DFT (PBEsol) predicts that MgZnO2 (R-3m) (+2% uniaxial strain along [0001], other dimensions held) has a strain energy of 3.529 meV/atom and a uniaxial stress σ (positive in tension) of 6.277 GPa.